Calculated properties

Mn7O12Tl (No. 204); PBE+U; magnetic moment 1.33 μB per atom